Computed values

PBEsol run on CaYS₂ (P6₃/mmc, no. 194), (112̄0) facet, 3.9 Å film finished: density of states within about 0.2 eV of the Fermi level = 0.626 states/eV per atom
HSE06 run on GdLa2O3 (P-3m1) finished: density of states within about 0.2 eV of the Fermi level = 0.383 states/eV per atom, spin polarisation near the Fermi level = -1.42 %, largest spin moment on one atom = 6.991 μB
rev-vdW-DF2 run on As₃Se₄ (R3̄m, no. 166), ultrathin sheet, 2 layers (remark: doubtful) finished: density of states within about 0.2 eV of the Fermi level = 0.382 states/eV per atom
HSE06 run on Ti3FeIr2 (P4/mmm), (110) surface, 10.3 Å film finished: density of states within about 0.2 eV of the Fermi level = 0.513 states/eV per atom